Computed values

Formula  Method  Triplet energy relative to the quintet [kJ/mol]
gaseous Fe(OAc)2  ωB97M-V//PBE0-D3(BJ)  42.6